Simulation summary

DFT-LDA gives RbZrFeAs2 [I-4m2] (spins alternating (101) planes) a net magnetization of 0.0 μB per atom. rSCAN gives AlB2-type ZrB2 [P6/mmm] a DOS near EF (about ±0.2 eV) of 0.100 states/eV per atom. r²SCAN predicts that a 2D form of PtSe2 (+1% uniaxial strain in its plane, at right angles to a shortest lattice vector, other dimensions held) (remark: doubtful) has a conduction-band effective mass of 0.31 m₀. GGA-PBEsol gives GeSiCSn [Pmn21] a maximum first-shell C–neighbour separation r_max of 1.879 Å. GGA-PBE predicts that ZrHf3O8 [Pmmm] (on the lattice of ZrTi3O8) has a theoretical VBM–CBM gap of 3.9 eV. TPSS gives TiTaNbCo9 [Amm2] a net magnetization of 0.5 μB per atom. vdW-DF-cx predicts that MgCd4Se5 [I-4m2] (+2% uniaxial strain along [110], other dimensions held) has a theoretical min. direct gap of 0.876 eV. GGA-PBEsol gives chalcopyrite BeSnAs2 (+0.5% uniaxial strain along [110]) an atomic volume of 22 Å3/atom.